Compound, Space group, System, Method, Result
Ga2Sc2YN5, R3m, -, SevenNet-0 (machine-learned potential), lowest q = 0 optical phonon frequency ν_opt (minus sign if imaginary) -100.2 1/cm
AlNiTlF6, P312, "(0001) plane strained biaxially by +3.6%, remaining dimensions unchanged", WC, largest on-site spin moment 1.703 μ_B
Pb2Cd3SeTe4, I4mm, -, DFT-r2SCAN, mass density 7.425 g/cm^3; average distance from each atom to its closest neighbor 2.959 angstrom; a-axis lattice constant 4.430 angstrom; lattice parameter c 30.56 angstrom; avg. 1NN shell distance (Cd site) 3.049 angstrom
GaAgMgBa, R3m, "ε = +3.6% along [0001], all other strain components zero", N12, electronic DOS in a window of about ±0.2 eV centered on the Fermi energy 0.724 states/eV per atom; avg. Fermi velocity vF 3.628 10⁵ m/s; longitudinal stress in uniaxial tension (+) or compression (−) 1.615 GPa